Within DFT (PBEsol), ordered PdIn0.75Al0.25(110) [No. 123] (4.4-Å-thick slab) is found to have a work function Φ of 4.6 eV.